At the HSE12 level, Pb incorporated on the Ga sublattice (next to 8 Ga and 4 Mn) in Mn2Ga3 (#83) (1-in-18 replacement) shows an average DOS within approximately ±0.4 eV of the Fermi level of 0.314 states/eV per atom, a near-EF spin polarization of -23.47 %, a cell spin magnetic moment of 46.92 Bohr magnetons and a maximum site-projected spin moment of 4.224 Bohr magnetons.

According to r²SCAN+D4, a (100)-oriented surface of Cu7Al3 (#12) (19.2 Å thick layer) has an average DOS within approximately ±0.2 eV of the Fermi level of 0.286 states/eV per atom.